Simulation summary

Task: estimate the rev-vdW-DF2 result for O2_ads → 2 O_ads on Ru(0001) (CO precoverage = 5.9 nm⁻²) (1.02 nm² surface supercell) (remark: this method missed its lab check on clean surfaces' barriers; an adsorbed state may be short-lived; no saddle, as the path falls straight to the products).
Answer: forward barrier on the proposed reaction coordinate, measured from the adsorbed reactant 0.07 eV

Task: estimate the rev-vdW-DF2 result for the dissociation of adsorbed SiH2Br to adsorbed SiH2 and Br on Sc/Si-terminated ScSi(010) (unit cell with c < a < b) (remark: this method missed its lab check; a bond is so stretched that an adsorbate may be little more than its pieces; no saddle was found on the path).
Answer: forward barrier on the proposed reaction coordinate, measured from the adsorbed reactant 0.00 eV

Task: estimate the optB88-vdW//rev-vdW-DF2 result for the reaction AlH2(dmap)* → AlH(dmap)* + H* on Ni(111) (dmap: 1-dimethylamino-2-propoxide) (remark: the same calculation in rev-vdW-DF2 missed its lab check; no saddle, as the path falls straight to the products; further bonds break past the saddle; the top lies below the separated reactants or products).
Answer: forward barrier on the proposed reaction coordinate, measured from the adsorbed reactant -0.05 eV and maximum energy along the proposed reaction path, relative to the gas-phase reactant -2.42 eV

Q: What does optB88-vdW//rev-vdW-DF2 give for the reaction Ni(CH2CHCH2)2* → Ni(CH2CHCH2)* + CH2CHCH2* on Ni-terminated δ-Ni2Si(100) (axes b < a < c) precovered with 22.9 Ni per nm² (1.05 nm² surface supercell) (remark: the same calculation in rev-vdW-DF2 missed its lab check on clean surfaces' barriers; close to its periodic image, so may depend on the cell's size; an adsorbed state may be short-lived; no saddle, as the path falls straight to the products)?
A: The forward barrier on the proposed reaction coordinate, measured from the adsorbed reactant is 0.16 eV.

Q: What does r2SCAN+rVV10//rev-vdW-DF2 give for scission of Si3H8* into SiH3SiH2* and SiH3* on Si-terminated WSi2 (112) in its tetragonal form, precovered with 12.9 O atoms per nm² (1.24 nm² surface supercell) (remark: the same calculation in rev-vdW-DF2 missed its lab check on clean surfaces' barriers; the surface itself rearranges; it may split as it lands; the layer rearranges into a higher form than its reference, and a lower one may exist; may include a further rebuilding of the surface; a lower path may have been missed; no saddle, and the path may rise further)?
A: The forward barrier on the proposed reaction coordinate, measured from the adsorbed reactant is 2.95 eV.

Q: What does RPBE//rev-vdW-DF2 give for the reaction Mo((CH3)3CN)2(N(CH3)2)2* → Mo((CH3)3CN)(N(CH3)2)2* + (CH3)3CN* on Si-terminated tetragonal MoSi2(112) precovered with 4.8 CH3 per nm² (1.65 nm² cell) (remark: the surface itself rearranges; the layer rearranges into a higher form than its reference, and a lower one may exist; getting through the layer probably has a higher barrier; no saddle, and the path may rise further; the reactant is unbound in this method, so this means little)?
A: The forward barrier on the proposed reaction coordinate, measured from the adsorbed reactant is 8.08 eV.

Task: estimate the RPBE//rev-vdW-DF2 result for the splitting of surface-bound Si3H8 into adsorbed SiH3SiH2SiH2 and one hydrogen adatom on the silicon-terminated (110) face of Mo3Si precovered with 5.9 iodine atoms per square nanometer (1.35 nm² surface supercell) (remark: it may split as it lands; the barrier may be far too high, as the top wasn't joined to the reactant; getting through the layer probably has a higher barrier; no saddle, as the path falls straight to the products; the reactant is unbound in this method, so this means little).
Answer: forward barrier on the proposed reaction coordinate, measured from the adsorbed reactant 1.67 eV

Q: What does r2SCAN+rVV10//rev-vdW-DF2 give for the reaction MoO2Cl2* → MoO2Cl* + Cl* on Mo(110) precovered with 3.6 C2H5 per nm² (1.12 nm² cell) (remark: the same calculation in rev-vdW-DF2 missed its lab check on clean surfaces' barriers; the layer rearranges into a higher form than its reference, and a lower one may exist; it may split as it lands; no saddle, and the path may rise further)?
A: The forward barrier on the proposed reaction coordinate, measured from the adsorbed reactant is 0.28 eV.

Task: estimate the RPBE//rev-vdW-DF2 result for the dissociation of adsorbed SiHCl2 into adsorbed SiHCl and Cl on Si/Ti-terminated C54 TiSi2(131) (a < b < c setting) (remark: no saddle, as the path falls straight to the products; the top lies below the separated reactants or products).
Answer: forward barrier on the proposed reaction coordinate, measured from the adsorbed reactant -0.17 eV

Task: estimate the optB88-vdW//rev-vdW-DF2 result for the reaction Co(Me-amd)2* → Co(Me-amd)* + Me-amd* on Si-terminated CoSi2(111) precovered with 5.4 CH3 per nm² (1.49 nm² cell, Me-amd: N,N'-dimethylacetamidinate) (remark: the same calculation in rev-vdW-DF2 missed its lab check on clean surfaces' barriers; the surface itself rearranges; an adsorbed state may be short-lived; the barrier may be far too high, as the path may not begin at the reactant's lowest pose; the barrier may be far too high, as the top wasn't joined to the reactant; no saddle, as the path falls straight to the products).
Answer: forward barrier on the proposed reaction coordinate, measured from the adsorbed reactant 0.26 eV

Q: What does rev-vdW-DF2 give for the formation of Al(CH3)2* and H* from AlH(CH3)2* on the Al/Ir-terminated IrAl(110) slab with PF3 preadsorbed at a surface density of 2.9 nm⁻² (1.02 nm² surface supercell) (remark: this method missed its lab check on clean surfaces' barriers; a bond is so stretched that an adsorbate may be little more than its pieces; no saddle, as the path falls straight to the products)?
A: The forward barrier on the proposed reaction coordinate, measured from the adsorbed reactant is 0.16 eV and the maximum energy along the proposed path relative to the separately adsorbed products is 0.40 eV.

Q: What does r2SCAN+rVV10//rev-vdW-DF2 give for Si2H6* dissociation to 2 SiH3* on the Si/Ti termination of Ti5Si3(0001) (remark: the same calculation in rev-vdW-DF2 missed its lab check; run without spin, with rev-vdW-DF2's change with spin added; the program warned about an electronic state; it probably has a faster way to split; no saddle, as the path falls straight to the products; the top lies below the separated reactants or products)?
A: The forward barrier on the proposed reaction coordinate, measured from the adsorbed reactant is -0.06 eV and the maximum energy along the proposed reaction path, relative to the gas-phase reactant is -2.72 eV.

Q: What does optB88-vdW//rev-vdW-DF2 give for the reaction Ru(chd)(CO)3* → Ru(cyclo[CH2CHCHCHCHCH])(CO)3* + H* on Al-terminated RuAl(100) precovered with 4.3 C2H5 per nm² (1.61 nm² cell, chd: 1,3-cyclohexadiene) (remark: the same calculation in rev-vdW-DF2 missed its lab check on clean surfaces' barriers; the barrier may be too high, as the path starts above the reactants' lowest state; no saddle was found on the path)?
A: The forward barrier on the proposed reaction coordinate, measured from the adsorbed reactant is 2.06 eV and the maximum energy along the proposed reaction path, relative to the gas-phase reactant is 1.15 eV.

Task: estimate the RPBE//rev-vdW-DF2 result for SiH2I2* dissociating to SiH2I* + I* on Ni/Si-terminated NiSi(111) at 1.9 acac/nm² (1.54 nm² cell, acac: acetylacetonate) (remark: no saddle was found on the path; the reactant is unbound in this method, so this means little).
Answer: forward barrier on the proposed reaction coordinate, measured from the adsorbed reactant 0.31 eV

Q: What does r2SCAN+rVV10//rev-vdW-DF2 give for the reaction Ir(cod)* → Ir* + cod* on Ir(100) (cod: 1,5-cyclooctadiene) (remark: the same calculation in rev-vdW-DF2 missed its lab check; a much lower path may exist; no saddle was found on the path)?
A: The forward barrier on the proposed reaction coordinate, measured from the adsorbed reactant is 1.48 eV.

Q: What does optB88-vdW//rev-vdW-DF2 give for the reaction Al(Me-amd)(C2H5)2* → Al(Me-amd)(C2H5)* + C2H5* on Al/Cu-terminated η2-CuAl(001) (axes b < c < a) (Me-amd: N,N'-dimethylacetamidinate) (remark: the same calculation in rev-vdW-DF2 missed its lab check; no saddle was found on the path)?
A: The forward barrier on the proposed reaction coordinate, measured from the adsorbed reactant is 0.40 eV and the maximum energy along the proposed reaction path, relative to the gas-phase reactant is -1.71 eV.

Q: What does RPBE//rev-vdW-DF2 give for the elementary step Hf(HF)(NH)F2* → Hf(NH)F2* + HF* on HfN(100) with mixed Hf/N termination (remark: freeing the products takes more than this barrier; no saddle, as the path falls straight to the products; a reactant or product has no intact minimum; the top lies below the separated reactants or products)?
A: The forward barrier on the proposed reaction coordinate, measured from the adsorbed reactant is -0.27 eV.

Q: What does RPBE//rev-vdW-DF2 give for the reaction AlCl3F* → AlCl2F* + Cl* on Al-terminated D023-ZrAl3(110) (remark: no saddle, as the path falls straight to the products; the top lies below the separated reactants or products)?
A: The forward barrier on the proposed reaction coordinate, measured from the adsorbed reactant is -0.10 eV.